Task: estimate the DFT-r2SCAN result for an O atom (bonded to 2 In and 1 Zn; 3.84 Å from the defect) at an O vacancy holding one H (charge -1; as H on metal; the missing O was bonded to 2 In and 1 Zn; nearest metals In at 1.8 Å, In at 1.9 Å, Zn at 2.2 Å, Ga at 2.8 Å and Ga at 3.0 Å) in amorphous InGaZnO₄ (a-InGaZnO₄) (remark: not checked against measurements; a learned potential made the glass; the structure isn't a minimum in HSE06; it may ionize in a larger cell; metals trap two of the electrons, and in HSE06 such forms are almost never as stable as charge +1; without the cell's charged background, about 0.2 eV higher per unit of positive charge; with the core hole its sign may differ).
Answer: O 1s BE shift (initial state only) vs. mean O BE of the defect-free film -0.68 eV and ΔEB(O 1s, initial state) with respect to the same site in the defect-free cell -0.06 eV

Task: estimate the DFT-r2SCAN result for an O atom (bonded to 2 In and 1 Ga; 3.47 Å from the defect) at interstitial H (charge +1; as a hydroxyl; nearest metals Ga at 2.6 Å, Zn at 2.6 Å, In at 2.7 Å, In at 2.7 Å and In at 2.7 Å) in amorphous indium gallium zinc oxide with an atomic ratio of In:Ga:Zn = 2:3:1 (remark: not checked against measurements; a learned potential made the glass; the structure isn't a minimum in HSE06; includes a lasting rearrangement of the glass; without the cell's charged background, about 0.2 eV higher per unit of positive charge; with the core hole its sign may differ).
Answer: O 1s BE shift (initial state only) vs. mean O BE of the defect-free film -0.37 eV and ΔEB(O 1s, initial state) with respect to the same site in the defect-free cell -0.36 eV

Q: What does DFT-r2SCAN give for an O atom (bonded to 3 Ga; 3.85 Å from the defect) at interstitial H (charge -1; as a hydroxyl; nearest metals Ga at 2.4 Å, Ga at 2.5 Å, Ga at 2.5 Å, Ga at 2.6 Å and Zn at 2.6 Å) in non-crystalline Ga-Zn oxide of metal composition Ga:Zn = 5:1 (remark: not checked against measurements; a learned potential made the glass; metals trap two of the electrons; includes a lasting rearrangement of the glass; without the cell's charged background, about 0.2 eV higher per unit of positive charge; with the core hole its sign may differ)?
A: The O 1s BE shift (initial state only) vs. mean O BE of the defect-free film is -0.04 eV and the ΔEB(O 1s, initial state) with respect to the same site in the defect-free cell is -0.29 eV.

Q: What does DFT-r2SCAN give for an O atom (bonded to 2 In and 2 Ga; 3.31 Å from the defect) at an O vacancy holding one H (charge -1; as H on metal; the missing O was bonded to 1 In and 2 Ga; nearest metals Ga at 1.6 Å, In at 1.7 Å, Ga at 2.2 Å, Ga at 3.3 Å and In at 3.4 Å) in non-crystalline In-Ga oxide of metal composition In:Ga = 1:5 (remark: not checked against measurements; a learned potential made the glass; metals trap two of the electrons, and in HSE06 such forms are almost never as stable as charge +1; includes a lasting rearrangement of the glass; without the cell's charged background, about 0.2 eV higher per unit of positive charge; with the core hole its sign may differ)?
A: The O 1s BE shift (initial state only) vs. mean O BE of the defect-free film is 0.24 eV and the ΔEB(O 1s, initial state) with respect to the same site in the defect-free cell is -0.20 eV.

Q: What does DFT-r2SCAN give for an O atom (bonded to 1 In and 2 Ga; 3.43 Å from the defect) at interstitial H (charge -1; as a hydroxyl; nearest metals Ga at 2.5 Å, Ga at 2.6 Å, In at 2.8 Å, Ga at 2.8 Å and Ga at 3.6 Å) in amorphous indium gallium zinc oxide with an atomic ratio of In:Ga:Zn = 1:4:1 (remark: not checked against measurements; a learned potential made the glass; metals trap two of the electrons, and in HSE06 such forms are almost never as stable as charge +1; without the cell's charged background, about 0.2 eV higher per unit of positive charge; with the core hole its sign may differ)?
A: The O 1s BE shift (initial state only) vs. mean O BE of the defect-free film is -0.19 eV and the ΔEB(O 1s, initial state) with respect to the same site in the defect-free cell is -0.14 eV.

Q: What does DFT-r2SCAN give for an O atom (bonded to 2 Ga and 1 Zn; 3.18 Å from the defect) at an O vacancy holding two H (charge +2; as one H on metal and a hydroxyl; the missing O was bonded to 2 Ga and 1 Zn; nearest metals Ga at 1.8 Å, Zn at 2.2 Å, Ga at 2.9 Å, Zn at 3.1 Å and Ga at 3.2 Å) in non-crystalline Ga-Zn oxide of metal composition Ga:Zn = 1:1 (remark: not checked against measurements; a learned potential made the glass; without the cell's charged background, about 0.2 eV higher per unit of positive charge; with the core hole its sign may differ)?
A: The O 1s BE shift (initial state only) vs. mean O BE of the defect-free film is 0.41 eV and the ΔEB(O 1s, initial state) with respect to the same site in the defect-free cell is 0.25 eV.

Task: estimate the DFT-r2SCAN result for an O atom (bonded to 1 Ga and 2 Zn; 3.40 Å from the defect) at an O vacancy with one H 2.6 Å away (charge -1; as H on metal; the missing O was bonded to 3 Ga; the metals nearest to the vacant site are Ga at 1.4 Å, Ga at 1.6 Å, Ga at 2.2 Å, Ga at 3.4 Å and Zn at 3.4 Å) in non-crystalline Ga-Zn oxide of metal composition Ga:Zn = 2:1 (remark: not checked against measurements; a learned potential made the glass; metals trap two of the electrons; without the cell's charged background, about 0.2 eV higher per unit of positive charge; with the core hole its sign may differ).
Answer: O 1s BE shift (initial state only) vs. mean O BE of the defect-free film -0.77 eV and ΔEB(O 1s, initial state) with respect to the same site in the defect-free cell -0.17 eV

Q: What does DFT-r2SCAN give for an O atom (bonded to 3 Ga; 2.82 Å from the defect) at an O vacancy holding one H (charge -1; as H on metal; the missing O was bonded to 3 Ga; nearest metals Ga at 1.6 Å, In at 2.2 Å, Ga at 2.3 Å, Ga at 2.9 Å and Ga at 3.4 Å) in non-crystalline In-Ga oxide of metal composition In:Ga = 1:2 (remark: not checked against measurements; a learned potential made the glass; metals trap two of the electrons, and in HSE06 such forms are almost never as stable as charge +1; without the cell's charged background, about 0.2 eV higher per unit of positive charge; with the core hole its sign may differ)?
A: The O 1s BE shift (initial state only) vs. mean O BE of the defect-free film is 0.29 eV and the ΔEB(O 1s, initial state) with respect to the same site in the defect-free cell is 0.11 eV.

Q: What does DFT-r2SCAN give for an O atom (bonded to 2 In and 2 Zn; 2.42 Å from the defect) at an O vacancy (charge +2; the missing O was bonded to 2 In and 2 Zn; nearest metals Zn at 2.1 Å, Zn at 2.3 Å, In at 2.4 Å, In at 2.4 Å and Zn at 2.8 Å) in non-crystalline In-Zn oxide of metal composition In:Zn = 1:2 (remark: not checked against measurements; a learned potential made the glass; includes a lasting rearrangement of the glass; without the cell's charged background, about 0.2 eV higher per unit of positive charge; with the core hole its sign may differ)?
A: The O 1s BE shift (initial state only) vs. mean O BE of the defect-free film is 0.03 eV and the ΔEB(O 1s, initial state) with respect to the same site in the defect-free cell is 0.17 eV.

Q: What does DFT-r2SCAN give for an O atom (bonded to 2 Ga and 1 Zn; 3.00 Å from the defect) at an O vacancy (charge 0; the missing O was bonded to 1 In, 1 Ga and 2 Zn; nearest metals In at 1.7 Å, Zn at 1.9 Å, Zn at 2.2 Å, Ga at 2.6 Å and In at 3.6 Å) in amorphous indium gallium zinc oxide with an atomic ratio of In:Ga:Zn = 3:2:1 (remark: not checked against measurements; a learned potential made the glass; includes a lasting rearrangement of the glass; with the core hole its sign may differ)?
A: The O 1s BE shift (initial state only) vs. mean O BE of the defect-free film is 0.22 eV and the ΔEB(O 1s, initial state) with respect to the same site in the defect-free cell is 0.13 eV.